First-principles data

hexagonal lanthana, $\mathrm{Al_{La}}$, charge state +1, C1 symmetry, close to Cs; r2SCAN; interatomic distance d_Al–O from the defect Al, averaged over 4 adjacent O atoms 1.800 Å; net spin magnetic moment 1 Bohr magnetons